DFT results

compound & symmetry & case & method & remark & result & lab value \\
\hline
rock-salt cadmium monosulfide & - & Ti substitutional on Cd, 1 in 27 & DFT (r2SCAN) & doubtful: the moment doesn't fit the electron count, so bands are partly filled on this k-mesh & total magnetic moment per cell 1.25 μ_B; maximum local spin moment 1.058 μ_B & - \\
Mo2RhNi & I4/mmm, tetragonal & - & MACE-MPA-0 (machine-learned potential) & without LO-TO splitting & highest Γ-point phonon frequency 198 cm⁻¹ & - \\
Ni3Ag3Sn2 & R-3m, rhombohedral & (11-20) surface plane, 6.5 Å film & DFT (PBEsol) & - & E_surf 1.12 J/m2 & - \\
silver gallium ditelluride & R3m, rhombohedral & (11-20) surface plane, 8.9 Å film & HISS+SOC & - & computed band-gap energy 1.53 eV & bulk AgGaTe2 (chalcopyrite, I-42d): band gap 1.32 eV (300 K) \\